DFT results

Within DFT-PBEsol, orthorhombic Al8Ni4Co2RuIr (Fmm2, #42) (remark: doubtful: the average over energy may be far from the value at the Fermi level itself, and can even change the other way) is found to have a density of states within about 0.4 eV of the Fermi energy of 0.474 states/eV per atom.